Simulation summary

## gaseous YEtCl2⁺, doublet, cation of: dichloro(ethyl)yttrium
ωB97X-D3(BJ) results
Y-C distance (center to ligand): 2.614 Å
Y-Cl distance (center to ligand): 2.373 Å
smallest C-Y-Cl angle: 112 degrees
largest C-Y-Cl angle: 114 degrees
Cl-Y-Cl angle: 120 degrees

## gaseous YMe3, name: trimethylyttrium
ωB97X-D3(BJ) results
Y-C distance (center to ligand): 2.348 Å
smallest C-Y-C angle: 114 degrees
largest C-Y-C angle: 115 degrees

## gaseous Y(tBu)Cl2⁻, doublet, anion of: (tert-butyl)dichloroyttrium
ωB97X-D3(BJ) results
Y-C distance (center to ligand): 2.327 Å
Y-Cl distance (center to ligand): 2.519 Å
smallest C-Y-Cl angle: 105 degrees
largest C-Y-Cl angle: 106 degrees
Cl-Y-Cl angle: 115 degrees